First-principles data

Calculations on BaHfAl4 (F-43m, No. 216) with GGA-PBE yield a length of lattice vector a of 7.986 Å.
Calculations on Pb substituting for In in wurtzite InN (P63mc) (1 in 18) with r²SCAN yield a length of lattice vector a of 3.563 Å, a unit-cell edge length c of 5.760 Å, an average distance from the impurity site to the 4 nearest atoms of 2.230 Å and a volume change per atom of 1.236 %.
Calculations on Zr_Hf in 1T-hafnium(IV) selenide (1/9 substitution) with PBE+D3(BJ) yield a length of lattice vector a of 3.720 Å, a unit-cell edge length c of 6.079 Å, an average distance from the impurity site to the 6 nearest atoms of 2.683 Å and a volume change per atom of -0.035 %.
Calculations on TiCuAl4 (Cmmm, No. 65) with GGA-PBEsol yield a length of lattice vector a of 9.022 Å, a b lattice parameter of 11.04 Å and a unit-cell edge length c of 4.317 Å.
Calculations on Cd substituting for Al (site 7 of 7) in Al13Os4 (P-1) (1 in 26) with GGA-PBE yield a length of lattice vector a of 4.266 Å, a b lattice parameter of 7.927 Å, a unit-cell edge length c of 9.083 Å, an average distance from the impurity site to the 12 nearest atoms of 2.816 Å and a volume change per atom of 1.289 %.
Calculations on Nb_Hf (site 2 of 2) in Hf2GeSiO8 (I-4, No. 82) (1/4 substitution) with GGA-PBE yield a length of lattice vector a of 4.826 Å, a unit-cell edge length c of 10.45 Å, an average distance from the impurity site to the 8 nearest atoms of 2.185 Å and a volume change per atom of -0.771 %.
With GGA-PBE, we obtain for Hf_Ta (site 2 of 2) in NiTiTa2O8 (Imm2, No. 44) (1/6 substitution) a length of lattice vector a of 6.691 Å, a b lattice parameter of 6.717 Å, a unit-cell edge length c of 6.070 Å, an average distance from the impurity site to the 6 nearest atoms of 2.083 Å and a volume change per atom of 0.239 %.
Calculations on N_O (next to 1 Cr and 2 Mn) in CrMnO4 (Cmmm, No. 65) (1/16 substitution) with GGA-PBEsol yield a length of lattice vector a of 6.207 Å, a b lattice parameter of 6.227 Å, a unit-cell edge length c of 2.840 Å, an average distance from the impurity site to the 3 nearest atoms of 1.847 Å and a volume change per atom of 0.097 %.
With GGA-PBE, we obtain for Cd_Au in AuAg (R-3m, No. 166) (dopant: Cd, 25%) a length of lattice vector a of 2.945 Å, a unit-cell edge length c of 14.51 Å and an average distance from the impurity site to the 12 nearest atoms of 2.950 Å.
Calculations on As substituting for Be in BeCo (Pm-3m) (1 in 16) with r²SCAN yield a length of lattice vector a of 2.594 Å, an average distance from the impurity site to the 8 nearest atoms of 2.286 Å and a volume change per atom of 2.401 %.
With r²SCAN, we obtain for W_V (next to 4 C and 2 N) in V2CN (P4/mmm, No. 123) (1/16 substitution) a length of lattice vector a of 2.928 Å, a unit-cell edge length c of 4.151 Å, an average distance from the impurity site to the 6 nearest atoms of 2.104 Å and a volume change per atom of 1.367 %.
With GGA-PBEsol, we obtain for N_O (site 2 of 6) in MgZn5O6 (P3m1, No. 156) (1/18 substitution) a length of lattice vector a of 3.239 Å, a unit-cell edge length c of 15.64 Å, an average distance from the impurity site to the 4 nearest atoms of 1.929 Å and a volume change per atom of -0.111 %.